Simulation summary

Formula, System, Theory, Work function [eV]
PdGa3 intermetallic, "(100) thin film, thickness ~8 Å, Cd replacing the outermost Ga atoms", SCAN+rVV10, 4.37